formula & system & theory & remark & result \\
\hline
wurtzite-type CoO(0001) surface with a bridging OH coverage of 5.7 nm⁻² (model of the native oxide of Co) & tricarbonyl(trimethylenemethane)ruthenium adsorbed on a full inhibitor layer of butylphosphonic acid (bound by BuPO3H2 → PC4H10O3* + H*; 2.8 per nm²), simulation cell cross-section 1.40 nm² & transition-state theory on r2SCAN+rVV10 & not checked against measurements; with estimated vibrations & Arrhenius desorption activation energy of the intact molecule at 250 °C 0.51 eV; log10 of the prefactor of molecular desorption in s⁻¹ at 250 °C 17.6; common logarithm of k$_{des}$ in s⁻¹ for the molecularly adsorbed species leaving intact at 150 °C 11.5; common logarithm of k$_{des}$ in s⁻¹ for the molecularly adsorbed species leaving intact at 250 °C 12.7 \\
TiN(111), with a full layer of O in the places of the next N, and H on one O in three & reaction O-H* + Ru(C6H6)(chd) → O-Ru(chd)(C6H6·H)* (Ru(C6H6)(chd) = (benzene)(1,3-cyclohexadiene)ruthenium), 0.93 nm² cell & r2SCAN+rVV10 & - & length of the new H-C bond in the product 1.09 Å; length of the new Ru-O bond in the product 2.23 Å \\
pristine W(110) & reaction Ta(NtBu)(NMe2)3 → C10H26N4Ta* + H* (by C-H scission; Ta(NtBu)(NMe2)3 = (tert-butylimido)tris(dimethylamido)tantalum) at a full inhibitor layer of butanethiol (bound by BuSH → C4H9S* + ½ H2; 6.1 per nm²), less one molecule per cell,, 1.48 nm² surface unit cell, gas-phase pressure of 10 Pa & transition-state theory on rev-vdW-DF2//r2SCAN+rVV10 & not checked against measurements; from a constrained structure, not a true saddle; the final products' energy is unknown; the reference layer relaxed to a lower form; with estimated vibrations & log₁₀ of the net reaction rate per surface site (s⁻¹) at 150 °C, side reactions ignored -37.2; log₁₀ of the net reaction rate per surface site (s⁻¹) at 250 °C, side reactions ignored -31.4; log₁₀ of the net reaction rate per surface site (s⁻¹) at 350 °C, side reactions ignored -27.5 \\
non-crystalline Al$_{2}$O$_{3}$ with an areal fluorine density of 7.2 atoms nm⁻² & reaction F* + Hf(NEtMe)4 → NEtMe* + HfF(NEtMe)3 (Hf(NEtMe)4 = tetrakis(ethylmethylamido)hafnium), 2.22 nm² surface unit cell, gas-phase pressure of 10 Pa & transition-state theory on r2SCAN+rVV10 & this method missed its lab check on sticking probabilities; a lower path may exist; includes a rearrangement of the surface; one patch of a glass that a learned potential made; the saddle may be that of another motion; the slab has a lower form; with estimated vibrations & log10(ν / s⁻¹) of the reaction out of the adsorbed state at 250 °C 12.7; log10 of the forward rate constant from the adsorbed state (s⁻¹) at 250 °C -13.5 \\
OH/H-terminated Si$_{0.5}$Ge$_{0.5}$(100) (Si-OH and Ge-H on every dimer, alternating from side to side along the row) & reaction O-H* + RuO4 → O-RuO3(OH)*, 1.22 nm² surface unit cell, gas-phase pressure of 10 Pa & transition-state theory on optB88-vdW//r2SCAN+rVV10 & r2SCAN+rVV10 missed its lab check on sticking probabilities; a lower path may exist; a lower, reacted state exists; an electron probably moves on adsorption; one random arrangement of the alloy; with estimated vibrations & log10 of the forward rate constant from the adsorbed state (s⁻¹) at 250 °C 8.6 \\
amorphous SiO2 with 4.1 OH per nm² & reaction [C8H18O3P]* + Ru(tmm)(CO)3 → [C8H18O3P]Ru(tmm)(CO)2* + CO (Ru(tmm)(CO)3 = tricarbonyl(trimethylenemethane)ruthenium) at a full inhibitor layer of octylphosphonic acid (bound by OctPO3H2 + OH* → PC8H18O3* + H2O; 4.1 per nm²), less one molecule per cell,, 1.45 nm² cell, gas at 10 Pa & transition-state theory on optB88-vdW//r2SCAN+rVV10 & not checked against measurements; an unconfirmed saddle; one patch of a glass that a learned potential made; the reference layer relaxed to a lower form; the separated products may be too high; the slab has a lower form; with estimated vibrations & log₁₀ of the net reaction rate per surface site (s⁻¹) at 150 °C, side reactions ignored -19.0; log₁₀ of the net reaction rate per surface site (s⁻¹) at 250 °C, side reactions ignored -15.7; log₁₀ of the net reaction rate per surface site (s⁻¹) at 350 °C, side reactions ignored -13.4 \\
2×1 reconstruction of Si(100) with one NH$_{2}$ and one H coadsorbed on each dimer and NH$_{2}$ at the same end of every dimer in a row & reaction Si-H* + RuO4 → Si-(RuO4·H)*, simulation cell cross-section 1.18 nm² & optB88-vdW//r2SCAN+rVV10 & r2SCAN+rVV10 missed its lab check on barriers; a lower path may exist; a lower, reacted state exists; an electron probably moves on adsorption & ΔE‡ (from the adsorbed state) 0.10 eV \\
amorphous MoO3 with 4.1 OH per nm² (a model of molybdenum's native oxide) & reaction Ru(tmm)(CO)3 → Ru(tmm)(CO)2* + CO (Ru(tmm)(CO)3 = tricarbonyl(trimethylenemethane)ruthenium) at a full inhibitor layer of aniline (bound by aniline + OH* → C6H6N* + H2O; 2.7 per nm²), less one molecule per cell,, 1.46 nm² cell, gas at 10 Pa & transition-state theory on optB88-vdW//r2SCAN+rVV10 & not checked against measurements; a structure isn't fully relaxed; one patch of a glass that a learned potential made; with estimated vibrations & E$_{a}$,des of the gaseous product at 250 °C (Arrhenius) 0.22 eV; log10 of the rate coefficient for desorption of the gaseous product in s⁻¹ at 250 °C 12.1 \\
amorphous HfO$_{2}$ with 6.7×10¹⁴ OH/cm² & reaction O-H* + Hf(NMe2)4 → O-Hf(NMe2)3* + HNMe2 (Hf(NMe2)4 = tetrakis(dimethylamido)hafnium) at a full inhibitor layer of 1-hexyne (bound by BuCCH + OH* → C6H9* + H2O; 5.0 per nm²), less one molecule per cell,, simulation cell cross-section 1.19 nm² & optB88-vdW//r2SCAN+rVV10 & not checked against measurements; a surface atom is drawn up, over an unknown barrier; one patch of a glass that a learned potential made & reaction energy from the separated reactants to the adsorbed products -0.46 eV \\
pristine Ru(0001) & reaction C12H28NSi* → CH2* + C11H26NSi* at a full inhibitor layer of (dimethylamino)dimethyl(octyl)silane (bound by SiMe2(nOct)(NMe2) → SiC12H28N* + ½ H2; 1.9 per nm²), simulation cell cross-section 1.57 nm² & transition-state theory on r2SCAN+rVV10 & this method missed its lab check on layers' densities and losses; some of the layer's molecules broke further as it was packed; the products may lie far above their lowest places; the reference surface relaxed to a lower form; with estimated vibrations & log10 of the backward rate constant (s⁻¹) at 250 °C 10.0 \\
pristine Cu(110) & reaction [C4H9S]* + MoCl5 → Cl* + [C4H9S]MoCl4 at a full inhibitor layer of butanethiol (bound by BuSH → C4H9S* + ½ H2; 5.6 per nm²), less one molecule per cell,, simulation cell cross-section 1.08 nm² & rev-vdW-DF2//r2SCAN+rVV10 & not checked against measurements; from a constrained structure, not a true saddle; the top may be a constrained point on the way into the layer & ΔE$_{TS}$ (vs. separated reactants) -0.73 eV \\
W native oxide, modeled as a-WO$_{3}$ with 4.1 OH/nm² & MoCl5 adsorbed on a full inhibitor layer of acetic acid (bound by AcOH + OH* → C2H3O2* + H2O; 3.4 per nm²), simulation cell cross-section 1.46 nm² & HSE06-D3(BJ)//r2SCAN+rVV10 & not checked against measurements; one patch of a glass that a learned potential made & energy of molecular adsorption, with negative values meaning bound -1.31 eV \\
bare Si-Co-Si-terminated CoSi$_{2}$(111) surface & tricarbonyl(trimethylenemethane)ruthenium adsorbed on a full inhibitor layer of aniline (bound by aniline → C6H6N* + H*; 3.6 per nm²), 1.10 nm² surface unit cell, gas-phase pressure of 10 Pa & transition-state theory on r2SCAN+rVV10 & not checked against measurements; with estimated vibrations & common logarithm of the fraction of sites occupied by the intact molecule at equilibrium at 250 °C, disregarding reactions -8.4 \\
clean c-TaN(100), distorted & reaction Ru(chd)(CO)3 → Ru(chd)(CO)2* + CO* (Ru(chd)(CO)3 = tricarbonyl(1,3-cyclohexadiene)ruthenium), 1.54 nm² surface unit cell, gas-phase pressure of 10 Pa & transition-state theory on rev-vdW-DF2//r2SCAN+rVV10 & this method missed its lab check on sticking probabilities; a structure isn't fully relaxed; its electronic state is in doubt; the ideal slab's distortion is peculiar to this cell; the saddle may be that of another motion & log10 of the forward rate constant from the adsorbed state (s⁻¹) at 250 °C 6.8 \\
bare cobalt(0001) versus amorphous SiO$_{2}$, OH coverage 4.1 nm⁻² & initial uptake of tetrakis(ethylmethylamido)hafnium with no inhibitor, precursor pressure at the surface 10 Pa & transition-state theory on optB88-vdW//r2SCAN+rVV10 (no better than guessing on published processes) & r2SCAN+rVV10 missed its lab check on sticking probabilities; first steps on ideal surfaces, not a film's selectivity; one patch of a glass that a learned potential made; the slab has a lower form; this approach missed its lab check on selectivity; uptake on Co(0001) may be too high; uptake on SiO2 may be too high & log10 of the uptake selectivity for Co(0001) over SiO$_{2}$ (ratio of rates) at 150 °C 0.0; log10 of the uptake selectivity for Co(0001) over SiO$_{2}$ (ratio of rates) at 250 °C 0.0; log10 of the uptake selectivity for Co(0001) over SiO$_{2}$ (ratio of rates) at 350 °C 0.0 \\
bare Mo(110) & reaction AlCl3 → AlCl2* + Cl* at a full inhibitor layer of butanethiol (bound by BuSH → C4H9S* + ½ H2; 5.9 per nm²), less one molecule per cell,, 1.54 nm² cell & r2SCAN+rVV10 & - & d(Al–Cl) of the reacting pair at the TS 2.63 Å; d(Al–Mo) of the reacting pair at the TS 2.72 Å; d(Cl–Mo) of the reacting pair at the TS 2.67 Å \\